* corundum (Al2O3), complex of a Ga-for-Al substitution and a Zn-for-Al substitution (GaAl–ZnAl), charge state 0, total spin 1/2, approximate point group C1: r²SCAN on HSE06 geometries (remark: HSE06, which gave the structure, may spread the hole too far) net spin magnetization summed over all Al sites -0.01 electrons, net spin magnetization summed over all Ga sites 0.00 electrons, net spin magnetization summed over all O sites 0.93 electrons, net spin magnetization summed over all Zn sites 0.09 electrons
* wurtzite AlN, complex of a Mg-for-Al substitution and a Ti-for-Al substitution (MgAl–TiAl), charge state +1, total spin 1/2, point group approx. Cs: DD-PBE0 on HSE06 geometries net spin magnetization summed over all Al sites -0.01 electrons, net spin magnetization summed over all Mg sites 0.03 electrons, net spin magnetization summed over all N sites 0.98 electrons, net spin magnetization summed over all Ti sites 0.00 electrons